DFT results

1. Ti2NbZn (I4/mmm), neutral Ti-on-Zn antisite, 36-atom cell, from the pure elements: r2SCAN formation energy 0.92 eV
2. InGaSeTe, Cd atom occupying an In lattice site in a sheet, 1 in 9: PBEsol computed widest gap near the Fermi level 0.336 eV, computed gap between filled and empty levels 0.000 eV